Calculated properties

When HgO₄Zn₃ [C2/c, no. 15] is calculated with r2SCAN+rVV10, the net magnetic moment μ is 0.00 μ_B/atom. When RuSbZr [P-62m, no. 189] is calculated with r2SCAN, the net magnetic moment μ is 0.00 μ_B/atom. When CuK₂LiTe₂ [P-4m2, no. 115] is calculated with r2SCAN+rVV10, the net magnetic moment μ is 0.00 μ_B/atom. We ran r2SCAN on Cd₂GeLi [Fm-3m, no. 225] and found that its net magnetic moment μ is 0.00 μ_B/atom. When NASICON-type O₁₂P₃Ti₂Tl is calculated with r2SCAN+rVV10, the net magnetic moment μ is 0.00 μ_B/atom. We ran r2SCAN on TiPN3 [Pc] and found that its net magnetic moment μ is 0.00 μ_B/atom. We ran r2SCAN+rVV10 on Nb₃O₈Rb [Cmcm, no. 63] and found that its net magnetic moment μ is 0.00 μ_B/atom. We ran r2SCAN+rVV10 on Li₅Pt₂ [Ibam, no. 72] and found that its net magnetic moment μ is 0.00 μ_B/atom. When Be2B3P7O24 [C222] is calculated with r2SCAN+rVV10, the net magnetic moment μ is 0.00 μ_B/atom. We ran r2SCAN+rVV10 on ILa₂Ni₂ [P6₃/mmc, no. 194] and found that its net magnetic moment μ is 0.00 μ_B/atom. When BHf₃N₃Ti [Pm-3m, no. 221] is calculated with r2SCAN, the net magnetic moment μ is 0.00 μ_B/atom. When CsF₆GaKLi [P4/nmm, no. 129] is calculated with r2SCAN, the net magnetic moment μ is 0.00 μ_B/atom. We ran r2SCAN on F₆HfPb [Fm-3m, no. 225] and found that its net magnetic moment μ is 0.00 μ_B/atom. When Cs₂LiPS₄ [Fddd, no. 70] is calculated with r2SCAN, the net magnetic moment μ is 0.00 μ_B/atom. We ran r2SCAN+rVV10 on BiBr₄Te₂ [P-1, no. 2] and found that its net magnetic moment μ is 0.00 μ_B/atom. When Te₄Zr₃ [P6₃/m, no. 176] is calculated with r2SCAN+rVV10, the net magnetic moment μ is 0.00 μ_B/atom.